Calculated properties

Q: What does r2SCAN+rVV10 give for the reaction PH2C(CH3)3(g) → PH2* + C(CH3)3* (dissociative adsorption; PH2 goes to the Si rest atom and C(CH3)3 to the Si adatom) at an adatom and the nearest rest atom (bare Si and bare Si) on bare Si(111)-(2×2) surface with adatoms (1.54 nm² supercell) (remark: not checked against measurements)?
A: The reaction energy (from the separated reactants to the product) is -2.47 eV.

Q: What does rev-vdW-DF2 give for the reaction H2* → 2 H* on Ni-terminated δ-Ni2Si(100) (axes b < a < c) precovered with 5.7 Cl per nm² (supercell area of 1.05 nm²) (remark: not checked against measurements)?
A: The reaction energy (each species adsorbed separately) is -0.01 eV.

Task: estimate the ωB97M-V//r2SCAN+rVV10 result for the etch step *TiCl2 + *O + HF(g) + H2O(g) → *TiCl2-F + *O-H + H2O(g), where F is shared with Ti (HF splitting its H-F bond over TiCl2 and O, with H2O as the proton's relay) on (110)-oriented rutile TiO₂ whose chlorinated surface holds 2.6 terminal and 2.6 bridging Cl ligands per square nanometre (initial bonds (Å) of one Ti at the site: O 1.83, O 1.84, O 1.96, O 2.01, Cl 2.47, Cl 2.50, cell area (nm²): 1.15) (remark: not checked against measurements; includes the strain of a crowded layer; other bonds change too; sensitive to the slab's thickness; the product isn't quite the equation's).
Answer: reaction energy (from the separated reactants to the separated products) -0.57 eV, reaction energy (from the separated reactants to the adsorbed products, before desorption) -1.38 eV and desorption energy of the gaseous product 0.81 eV

Task: estimate the rev-vdW-DF2 on r2SCAN+rVV10 geometries result for the reaction La-O + H2 → La-H + H-O of one molecule with one La-O bond in LaAlO₃ (amorphous) (one typical site: 2.64 Å bond, attacked La with 7 O neighbors, leaving O with 2 Al and 1 La neighbors, angles to the bond 92° and 113°) (remark: the same calculation in r2SCAN+rVV10 missed its lab check on reaction energies; a learned potential made the glass; other bonds change too; the search is unsure in glasses with a metal; the attacked bond doesn't fully break).
Answer: reaction energy (from the free gas and the empty glass, negative if favourable) 1.44 eV

Q: What does rev-vdW-DF2 give for the reaction Co(CH3N(CH3)CH2CHN(CH3)CH3)Cl* → CoCl* + CH3N(CH3)CH2CHN(CH3)CH3* on Co(0001) (remark: this method puts whole depositions too far uphill)?
A: The reaction energy (each species adsorbed separately) is 0.10 eV.

Task: estimate the rev-vdW-DF2//r2SCAN+rVV10 result for the reaction O-H* + WF6 → O-WF5* + HF (first ligand exchange) on hydroxylated cubic bixbyite Y₂O₃(111) with 3.1 bridging OH groups per nm² (1.94 nm² supercell) (remark: not checked against measurements; other bonds change too).
Answer: reaction energy (from the separated reactants to the separated products) -1.88 eV, reaction energy (from the separated reactants to the adsorbed products, before desorption) -2.79 eV and desorption energy of the gaseous product 0.91 eV

Task: estimate the RPBE//r2SCAN+rVV10 result for the etch step F2(g) → F (on a further H) + F (on the site's neighbour Si), with the surface's C-Si and C-H parted, which frees HF (the first reaction of F2 near the C-Si back bond of (*Si)3CH) on 4H-SiC(000-1), with one H on each top C atom (0.98 nm² cell) (remark: not checked against measurements; on the hexagonally stacked one of this polytype's two terraces; the path was followed in a higher electronic state).
Answer: reaction energy (from the separated reactants to the product) -2.60 eV

Q: What does optB88-vdW//rev-vdW-DF2 give for the surface step CHCCCHO* + O* → CHCCCO* + OH* on the (100) face of iridium (remark: not checked against measurements)?
A: The reaction energy (each species adsorbed separately) is -0.17 eV.